We ran optB88-vdW//rev-vdW-DF2 on the reaction SiH3N(CH3)2* → SiH2N(CH3)2* + H* on Ni/Si-terminated NiSi(111) precovered with 2.6 PF3 per nm² (1.16 nm² cell) (remark: the same calculation in rev-vdW-DF2 missed its lab check on clean surfaces' barriers; the layer rearranges into a higher form than its reference, and a lower one may exist; an adsorbed state may be short-lived; the saddle has no imaginary mode on a rigid slab) and found that its transition-state energy relative to the adsorbed reactant is 0.46 eV.
When vacant Ga site near the interface of pseudomorphic Al₀.₂₅Ga₀.₇₅N on GaN(0001) (4.2 Å into the Al0.25Ga0.75N from interface 1, the Ga face, (0001), of GaN against Al0.25Ga0.75N) is calculated with HSE06 (remark: one site in one model; this method missed its lab check), the 0/-1 CTL relative to the GaN VBM is 1.40 eV, the -1/-2 CTL relative to the GaN VBM is 1.76 eV and the -2/-3 CTL relative to the GaN VBM is 2.18 eV.